According to LDA, the ScZn2(11-20) surface (space group P6/mmm, hexagonal) (10.7 Å film) has a work function of 4.41 eV.

At the GGA-PBEsol level, a (110) film of Ti2NbCo (about 8 Å thick (on the ordered crystal's own axes), with Ni for the outermost Co) shows a work function of 4.21 eV.